Calculated properties

Formula  Symmetry  Case  Theory  Result
Pt9AlGa2  P-3m1  -  HSE06  formation energy from the elements -0.67 eV per atom
Mg3STe2  P-3m1, No. 164  (10-10) in-plane biaxial strain of +2%  HSE06  c 10.07 angstrom; D_calc 4.201 g/cm³; nearest-neighbor distance averaged over all atoms 2.799 angstrom; shortest Te–neighbor distance in the first coordination shell 2.916 angstrom; longest center-to-vertex distance in the Te coordination polyhedron 2.952 angstrom; relative change in the (10-10) interplanar spacing -1.233 %
MgPb3Se4  R-3m, No. 166  -  PBEsol  D_calc 7.566 g/cm³; nearest-neighbor distance averaged over all atoms 2.945 angstrom; cell length a 4.197 angstrom; c 41.51 angstrom; average nearest-neighbor distance at the 6-coordinate Mg site 2.811 angstrom
Al6As3GaP4  R3m, No. 160  -  r²SCAN  cell length a 3.931 angstrom; c 67.42 angstrom; D_calc 3.203 g/cm³; nearest-neighbor distance averaged over all atoms 2.391 angstrom